formula, symmetry, system, functional, remark, result
trigonal Ba3CaIr2O9, "P-3m1, trigonal", "neutral O vacancy (next to 1 Ir), 30-atom cell", r²SCAN, -, N(E) within ~0.4 eV of E_F 0.286 states/eV per atom; spin polarization P close to the Fermi level -60.12 %; net spin magnetisation per cell 8 μ_B; max. atomic spin moment m_s 1.119 μ_B
orthorhombic LaNiO3, "Imma, orthorhombic", "substitutional Mg impurity at the Ni site, 1 in 8", BEEF-vdW, -, N(E) within ~0.4 eV of E_F 0.241 states/eV per atom; spin polarization P close to the Fermi level -12.77 %
monoclinic Ni8Cu3, "C2/m, monoclinic", -, N12, -, N(E) within ~0.4 eV of E_F 1.464 states/eV per atom; spin polarization P close to the Fermi level -40.10 %; max. atomic spin moment m_s 0.505 μ_B
RaPtBiO6, P312, "neutral O vacancy, 27-atom cell", r2SCAN+rVV10, -, N(E) within ~0.4 eV of E_F 0.517 states/eV per atom
1T-niobium(IV) sulfide, "P-3m1, trigonal", "substitutional Mg impurity at the Nb site, 11.1% Mg", HSE03, -, N(E) within ~0.4 eV of E_F 0.370 states/eV per atom
tetragonal HfVO4, "I41md, tetragonal", -, LDA, -, N(E) within ~0.4 eV of E_F 0.397 states/eV per atom; spin polarization P close to the Fermi level 82.66 %; max. atomic spin moment m_s 0.776 μ_B
rhombohedral LaNi2Ga, "R-3m, rhombohedral", -, HSE, -, N(E) within ~0.4 eV of E_F 0.527 states/eV per atom
monoclinic NbTi5O12, "C2/m, monoclinic", "neutral O vacancy (site 4 of 5), 36-atom cell", r2SCAN+D3(BJ), -, N(E) within ~0.4 eV of E_F 0.486 states/eV per atom
rhombohedral Ti2S3 (dititanium trisulfide), "R-3, rhombohedral", -, AM05, -, N(E) within ~0.4 eV of E_F 0.663 states/eV per atom
TaIrCu2Ni2, Imm2, -, LDA, -, N(E) within ~0.4 eV of E_F 0.741 states/eV per atom
Ga2AlN2P, P63mc, "C substituting for P, 1 in 6", optB88-vdW, -, N(E) within ~0.4 eV of E_F 0.061 states/eV per atom
tetragonal Co2HfSi2, "I4/mmm, tetragonal", "substitutional Bi impurity at the Si site, 25% Bi", r²SCAN, -, N(E) within ~0.4 eV of E_F 0.502 states/eV per atom; spin polarization P close to the Fermi level 4.42 %; net spin magnetisation per cell 2.972 μ_B; max. atomic spin moment m_s 0.793 μ_B
W2B, I4/mcm, -, HSEsol, -, N(E) within ~0.4 eV of E_F 0.411 states/eV per atom
orthorhombic CaMg2Rh, "Pnma, orthorhombic", -, SCAN+rVV10, -, N(E) within ~0.4 eV of E_F 0.457 states/eV per atom
Zr2TaSnSe8, -, "neutral antisite Sn on the Se sublattice (site 7 of 8) in a sheet, 36-atom cell", GGA-PBEsol, -, N(E) within ~0.4 eV of E_F 0.228 states/eV per atom
triclinic Au4InSi, "P-1, triclinic", "neutral Au vacancy (site 4 of 4), 36-atom cell", TASK, -, N(E) within ~0.4 eV of E_F 0.277 states/eV per atom
orthorhombic V4ZnAlC2, "Amm2, orthorhombic", -, optPBE-vdW, -, N(E) within ~0.4 eV of E_F 0.607 states/eV per atom
orthorhombic HgAuCu4Sb2S8, "Amm2, orthorhombic", -, r²SCAN, -, N(E) within ~0.4 eV of E_F 0.312 states/eV per atom; energy relative to the composition-weighted average of AuCu2SbS4 and HgCu2SbS4 in their I-42m forms 5.226 meV/atom
zeta′-Au5Sn, -, -, LDA, -, N(E) within ~0.4 eV of E_F 0.281 states/eV per atom
tetragonal Mn3Co4Si, "I4/mmm, tetragonal", "substitutional Ni impurity at the Mn site (site 1 of 2), 1 in 12", r²SCAN, -, N(E) within ~0.4 eV of E_F 0.591 states/eV per atom; spin polarization P close to the Fermi level 49.87 %; net spin magnetisation per cell 51.01 μ_B; max. atomic spin moment m_s 3.226 μ_B
monoclinic In5N2PAs2, "Cm, monoclinic", "substitutional Sn impurity at the As site, 1 in 6", GGA-PBEsol, -, N(E) within ~0.4 eV of E_F 0.107 states/eV per atom
monoclinic Ta2NbRu4Co5, "Pm, monoclinic", -, HISS, -, N(E) within ~0.4 eV of E_F 0.564 states/eV per atom
SrCa2YSe4, P2/m, -, vdW-DF-cx, -, N(E) within ~0.4 eV of E_F 0.278 states/eV per atom
Pt4AgTe8, I-4m2, "Cl substituting for Te (4-fold site), 1 in 16", vdW-DF-C09, -, N(E) within ~0.4 eV of E_F 0.394 states/eV per atom
orthorhombic Fe5Ni3B4, "Amm2, orthorhombic", -, r²SCAN, -, N(E) within ~0.4 eV of E_F 0.543 states/eV per atom; spin polarization P close to the Fermi level -53.21 %; max. atomic spin moment m_s 2.681 μ_B
SnSb3, Pmm2, -, SCAN+rVV10, doubtful: the cell may not be fully relaxed, N(E) within ~0.4 eV of E_F 0.482 states/eV per atom
trigonal Rh2Al3, "P-3m1, trigonal", -, GGA-PBEsol, -, N(E) within ~0.4 eV of E_F 0.497 states/eV per atom
AgGaSn2, P4/mmm, "Ge substituting for Sn, 25% Ge", HSE, -, N(E) within ~0.4 eV of E_F 0.315 states/eV per atom
monoclinic Au4AgSn, "C2/m, monoclinic", -, N12, -, N(E) within ~0.4 eV of E_F 0.273 states/eV per atom
tetragonal TiCu2Sb, "P4/mmm, tetragonal", "substitutional Ge impurity at the Sb site, 1 in 8", HSE, -, N(E) within ~0.4 eV of E_F 0.344 states/eV per atom
orthorhombic TiTaPt2Al4, "Pmm2, orthorhombic", "neutral Al vacancy (site 3 of 4), 32-atom cell", GGA-PBEsol, -, N(E) within ~0.4 eV of E_F 0.739 states/eV per atom
rhombohedral Co2Pt2Cu3, "R3m, rhombohedral", "substitutional Ni impurity at the Pt site (next to 3 Co, 3 Cu and 6 Pt), 25% Ni", r2SCAN+rVV10, -, N(E) within ~0.4 eV of E_F 0.671 states/eV per atom; spin polarization P close to the Fermi level -53.05 %; net spin magnetisation per cell 8.547 μ_B; max. atomic spin moment m_s 2.066 μ_B